Task: estimate the DFT (r2SCAN) result for BaCd2P2 in P-3m1.
Answer: computed Kane energy parameter of the lowest vertical band-to-band transition 5.84 eV

Q: What does DFT (r2SCAN) give for Rb2Ta3Br9 in C2/m?
A: The computed Kane energy parameter of the lowest vertical band-to-band transition is 0.00 eV.

Q: What does DFT (r2SCAN) give for monoclinic PdSe2O5 in C2/c, No. 15?
A: The computed Kane energy parameter of the lowest vertical band-to-band transition is 0.00 eV.

Q: What does DFT (r2SCAN) give for rock-salt MgS in Fm-3m, No. 225?
A: The computed Kane energy parameter of the lowest vertical band-to-band transition is 15.66 eV.

Q: What does DFT (r2SCAN) give for calcium-ferrite-type CaGa2O4 in Pnma (gap: HSE06, wavelength: 589, thickness: 500)?
A: The computed Kane energy parameter of the lowest vertical band-to-band transition is 2.64 eV.

Task: estimate the DFT (r2SCAN) result for monoclinic As2Se2S in C2/m, No. 12.
Answer: computed Kane energy parameter of the lowest vertical band-to-band transition 2.21 eV

Q: What does DFT (r2SCAN) give for Bi3SbTe6 in R3m?
A: The computed Kane energy parameter of the lowest vertical band-to-band transition is 0.39 eV.

Task: estimate the r2SCAN+rVV10 result for tetragonal BaZnPF in P4/nmm, No. 129.
Answer: computed Kane energy parameter of the lowest vertical band-to-band transition 0.00 eV